{"formula": "intermetallic AgLi", "sg": "R-3m", "xc": "MS2", "average DOS within approximately ±0.4 eV of the Fermi level [states/eV per atom]": 0.285}